Simulation summary

Q: What does AM05 give for CdLi$_2$SiTe$_4$ in I-42m, #121 (remark: doubtful)?
A: The harmonic average of the effective mass of holes over crystal directions is 0.972 m_e.